Simulation summary

r2SCAN meta-GGA run on an extra Ga atom in organosilicate glass (SiCOH) with CH2 as a quarter of its bridges, charge +1, Fermi level at mid-gap, mean over cells' lowest sites (remark: not checked against measurements; the glass is a bond-switching model) finished: solution energy relative to bulk Ga = 1.67 eV, solution energy relative to a free Ga atom = -1.17 eV
r2SCAN+rVV10 run on ZrO2 with the monoclinic P21/c structure, Er acceptors on 18.8% of the cation sublattice, O-site vacancies (4.69%) providing charge compensation, relaxed lattice parameters and positions (zero stress), one Zr26Er6O61 SQS, no configurational averaging (remark: not checked against measurements; 4f levels left out) finished: theoretical bandgap energy (counting any defect levels) = 4.01 eV
r2SCAN+rVV10 run on 4-atom Ti nucleus on a Cu(100) substrate, most stable isomer lying flat on the surface (remark: its magnetic state differs between methods) finished: minimum Ti–Ti distance within the cluster = 2.57 Å, minimum distance to surface Cu atoms = 2.54 Å, Bader charge transfer from the cluster to the support (positive when the cluster loses electrons) = 2.61 e, net spin magnetisation of the cluster by Hirshfeld partitioning = 6.4 μ_B, metal–support adhesion energy of the whole cluster, with the free cluster held in its adsorbed shape (positive if bound) = 10.70 eV
PBE0-D3(BJ)/SMD//B3LYP-D4 run on the aqueous cleavage of the Si-N bond of SiF-NH at a corner of the cage Si4(NH)6, whose other corners bear H (a cluster model of silicon nitride) by H3PO4, 3 further explicit waters, etchant at 1 mol/L, an alternative to the lowest path found, associative path (remark: this method missed its lab check; ωB97M-V's Si-N barriers are far below those from measured etch rates) finished: ΔG‡ at 25 °C (maximum rise in G from the reactants or any prior minimum) = 27.3 kJ/mol
r2SCAN-D4//PBE0-D3(BJ) run on the gas-phase reaction BiH2Cl → BiH2 + Cl (remark: not checked against measurements) finished: bond dissociation enthalpy at 298 K = 299.2 kJ/mol
B2GP-PLYP-D3(BJ)//ωB97X-D3(BJ) run on the gas-phase dissociative ionization e⁻ + Fe(O2CH)2 → Fe(O2CH)⁺ + O2CH + 2 e⁻ (remark: not checked against measurements) finished: thermodynamic energy threshold E_thr at 0 K = 12.52 eV
r2SCAN-D4//PBE0-D3(BJ) run on gas-phase reaction Hf(OEt)4 + H2S → Hf(OEt)3(SH) + EtOH (remark: not checked against measurements; the saddle lies below the separated products; the barrier from the reactants' complex may be much higher) finished: one-step barrier height in enthalpy at 298 K with respect to the free reactants = -4.4 kJ/mol
r2SCAN+rVV10//rev-vdW-DF2 run on N loss from adsorbed MoNI to give MoI* and N* on β-Mo2N(001) with Mo/N termination (remark: this method puts whole depositions too far uphill) finished: reaction energy E_rxn, non-interacting separate adsorbates = 0.61 eV
transition-state theory on r2SCAN+rVV10 run on amorphous Si3N4 with 4.3×10¹⁴ cm⁻² NH2 and 4.3×10¹⁴ cm⁻² NH, bis(tert-butylimido)bis(dimethylamido)molybdenum adsorbed on a full inhibitor layer of butanal (bound by butanal → C4H8O*; 0.9 per nm²), A = 1.16 nm² per cell (remark: not checked against measurements; crowded by its periodic images; one patch of a glass that a learned potential made; the slab has a lower form; with estimated vibrations) finished: kB T² d ln k_des/dT for molecular desorption at 250 °C = 1.12 eV, log10(ν_des / s⁻¹) for desorption of the intact molecule at 250 °C = 19.7, log10 of the rate coefficient for molecular desorption in s⁻¹ at 150 °C = 6.3, log10 of the rate coefficient for molecular desorption in s⁻¹ at 250 °C = 8.9, log10 of the rate coefficient for molecular desorption in s⁻¹ at 350 °C = 10.6
r2SCAN+rVV10 run on polar orthorhombic (Pca21) HfO2 with Ce on 6.25% of the cation sites, with the dopants filling adjacent cation planes in turn, normal to the polar phase's c axis, stress-free, Hf30Ce2O64 cell (remark: not checked against measurements) finished: orientationally averaged ε∞ = 4.88
r2SCAN-D4//PBE0-D3(BJ) run on gas-phase reaction ZnMe(OSiMe3) → ZnMe + OSiMe3 (remark: not checked against measurements) finished: bond dissociation enthalpy at 298 K = 428.0 kJ/mol
rev-vdW-DF2 on r2SCAN+rVV10 geometries run on hydrogenated amorphous silicon, with 10% H (modelled as H12Si108), reaction Si-H + HF → Si-F + H2 of one molecule with one Si-H bond, at one 1.49 Å bond picked for a low transition state, with the attacked Si bonded to H at 1.49, H at 1.49, Si at 2.30 and Si at 2.30 Å, and the leaving H to Si at 1.49 Å, the 1st of 2 such (remark: barely checked against measurements; a learned potential made the glass; other bonds change too; some cells of the glass have a lower form; probably about 0.2 eV too low, to judge by coupled cluster on molecules; the highest of 2 saddles) finished: reaction barrier measured from the free molecule and the empty glass = 0.94 eV
ωB97M(2)//PBE0-D3(BJ) run on gas-phase reaction Se(OiPr)2 → Se(OH)(OiPr) + propene (remark: not checked against measurements) finished: ΔH_rxn at 298 K = 77.6 kJ/mol
optB88-vdW//r2SCAN+rVV10 run on amorphous SiO2 with 4.1×10¹⁴ OH/cm², reaction MoF6 → MoF5* + F* at a full inhibitor layer of trimethoxy(propyl)silane (bound by Si(nPr)(OMe)3 + H* → SiC5H13O2* + CH4O; 2.8 per nm²), A = 1.45 nm² per cell (remark: not checked against measurements; includes a rearrangement of the surface; one patch of a glass that a learned potential made; the slab has a lower form) finished: ΔE, separated reactants → adsorbed products = 0.10 eV
rev-vdW-DF2 run on the reaction Rh(C2H4)2(Cp)* → Rh(cyclo[CCHCHCHCH])(C2H4)2* + H* on Rh(211) (remark: this method missed its lab check; the barrier may be far too high, as the path may not begin at the reactant's lowest pose; only an estimate, as no saddle converged) finished: forward barrier Ea,fwd, referenced to the adsorbed reactant = 0.45 eV, Ea,app (from the gas-phase reactant) = -2.53 eV
transition-state theory with Eckart tunneling on ωB97M-V//ωB97X-D3(BJ) run on the gas-phase reaction Si(CH3)3(NHSi(CH3)3) + Si(OH)(OSiH3)3 → Si(OH)(CH3)3 + Si(CH3)3(NHSi(OSiH3)3), second reactant: a molecular model of a lone silanol; surface modeled: silica (remark: not checked against measurements) finished: log10 of the fraction of collisions leading to reaction at 100 °C (high-pressure limit) = -23.1, log10 of the fraction of collisions leading to reaction at 200 °C (high-pressure limit) = -20.4, log10 of the fraction of collisions leading to reaction at 300 °C (high-pressure limit) = -18.6, log10 of the fraction of collisions leading to reaction at 400 °C (high-pressure limit) = -17.3